compound  symmetry  theory  low-frequency dielectric constant
orthorhombic Sr2Si  -  HSEsol  24
RbNTeO3F4  P-1  hybrid DFT (HSE06)  6